Ru2Al3 in I4/mmm, Na on Ru's site, rich limits set by the pure elements or spontaneous vacancies, ignoring other compounds by r²SCAN (remark: not checked against measurements) → solution energy of Na under Ru-rich conditions, relative to bulk Na 3.56 eV, solution energy of Na under Al-rich conditions, relative to bulk Na 1.64 eV
GaSb, antisite Ga on the Sb sublattice (Ga<sub>Sb</sub>), most stable geometry for each charge state by DD-r2SCAN (remark: not checked against measurements) → lowest of the three principal elastic dipole components, charge -1, Fermi level pinned to the VBM (positive = lattice dilation) -7.3 eV, intermediate principal component of the defect elastic dipole in charge state -1, Fermi energy at the valence-band maximum, positive for a defect that expands the host -1.3 eV, maximum eigenvalue of the elastic dipole tensor P<sub>ij</sub> for q = -1 and E<sub>F</sub> = E<sub>VBM</sub> (positive = expansive) -1.3 eV
cleavage of SiCl<sub>4</sub>* into SiCl<sub>3</sub>* and Cl* on NiSi(111) with Ni/Si termination and 1.9 preadsorbed Cp per nm², slab area 1.54 × 10⁻¹⁴ cm² per cell by optB88-vdW//rev-vdW-DF2 (remark: the same calculation in rev-vdW-DF2 missed its lab check on clean surfaces' barriers; the saddle is mainly another motion than the bond's breaking) → forward barrier E<sub>a</sub>,fwd, referenced to the adsorbed reactant 0.49 eV, transition-state energy referenced to the vapour-phase reactant -0.22 eV
surface-fluorinated monoclinic ZrO<sub>2</sub>(-111) (F coverage: 18.0 atoms/nm²), reaction Zr* + F* + SiCl4(g) → ZrCl* + SiFCl3(g) at a top Zr atom (originally bonded to 6 F; already out on the surface, 6.4 Å from its lattice site), for a reconstructed variant of the surface, lateral cell area 1.33 nm² by r2SCAN+rVV10 (remark: not checked against measurements; the surface has many rebuilt forms, and lower ones may exist; the surface is metastable, as it has a lower form) → reaction energy of ligand uptake -0.32 eV
[Cu(C<sub>10</sub>H<sub>13</sub>N<sub>2</sub>O<sub>8</sub>)]⁻ in aqueous solution, octahedral, doublet, ligand bound by 2 amine N and 4 carboxyl O, protonated at carboxyl O; ligand, in any protonation state: ethylenediaminetetraacetate by B3LYP-D4/C-PCM with 12 explicit outer waters → d<sub>av</sub>(Cu–O_carboxyl) 2.169 Å, average bond distance between Cu and the amine N of the ligand 2.062 Å, no. of H-bonds donated to outer H₂O 1, H-bond count with outer waters (solute as acceptor) 7
beta-Si<sub>3</sub>N<sub>4</sub> in No. 176, complex of a vacancy on the N sublattice and a substitutional P impurity at the Si site (V<sub>N</sub>–P<sub>Si</sub>), 3-coordinate N site, mean N–Si bond length 1.74 Å, spin-only moments 0 μB (charge 0) and 1 μB (charge -1) by DD-r2SCAN (remark: one charge is never the lowest (negative U); such barriers missed their lab check, and real ones can be far lower) → Marcus-theory energy barrier to electron capture, initial charge 0 0.23 eV
N3≡Ga• + NH<sub>2</sub> near the polar-face SiO<sub>2</sub>/GaN interface, 0.6 Å inside GaN from interface 1, SiO<sub>2</sub>/GaN on the (0001) Ga face by r²SCAN (remark: one site in one model; a lower structure may be missing; the passivant also bonds to other atoms; its depth differs with its charge; the same calculation in HSE06 missed its lab check) → thermodynamic charge transition level ε(+2/0) referenced to the GaN valence band maximum 0.03 eV
gaseous MoCl5(SMe), name: pentachloro(methanethiolato)molybdenum by G0W0@ωB97X-D3(BJ)//ωB97X-D3(BJ) (remark: not checked against measurements; spin-contaminated) → binding energy of occupied level 1 counted down from the HOMO, degenerate levels counted once 9.2 eV, binding energy of occupied level 2 counted down from the HOMO, degenerate levels counted once 10.1 eV, binding energy of occupied level 3 counted down from the HOMO, degenerate levels counted once 10.6 eV, binding energy of occupied level 4 counted down from the HOMO, degenerate levels counted once 11.0 eV, binding energy of occupied level 5 counted down from the HOMO, degenerate levels counted once 11.3 eV, binding energy of occupied level 6 counted down from the HOMO, degenerate levels counted once 11.5 eV